{"compound": "tantalum niobium phosphide (TaNbP2)", "space_group": "Cm", "system": "(010) face, 6.7 Å film", "method": "PBE", "specific surface energy [J/m^2]": 2.6}